Simulation summary

When oxygen-site selenium (Se_O) in WO3 (tungsten trioxide) [P2_1/c] (4e position, CN = 2 (W), average neighbour distance 1.97 Å) is calculated with DD-RSH-CAM (remark: this charge state isn't settled), the r_min(Se–W), charge state q = 0 is 2.28 Å and the distance of the Se atom from the lattice site, charge 0 is 0.89 Å.